Computed values

monoclinic hafnium(IV) oxide (P2₁/c, No. 14), Ag on the Hf site (Ag_Hf), charge 0, spin 1/2, about C1 symmetry, nucleus: Hf with 7 O at 2.07 to 2.16 Å, 2.07 Å from the atom with the most spin | HSE06 hybrid DFT (remark: the isotropic part lacks core polarization) | smallest-magnitude principal value of the ¹⁷⁷Hf hyperfine tensor -22.5 MHz | ¹⁷⁷Hf principal hyperfine coupling constant (middle by magnitude) -24.2 MHz | largest-magnitude principal value of the ¹⁷⁷Hf hyperfine tensor -24.7 MHz